{"compound": "Zn at the Σ5 (001) twist grain boundary in fcc Ir", "system": "one solute atom per 0.74 nm²", "method": "r²SCAN", "remark": "not checked against measurements", "free-surface segregation energy from a substitutional site in bulk Ir (negative if bound) (solute at its most stable site on either fracture surface) [eV]": -1.19}